Simulation summary

La2Zn3Al6 intermetallic (P-62m), (10-10) surface plane, 13.4 Å film; GGA-PBEsol; surface formation energy 1.39 J m⁻²
Ta2Nb2Ru (I4/mmm), (110) surface, 4.5 Å film; r²SCAN; surface formation energy 2.59 J m⁻²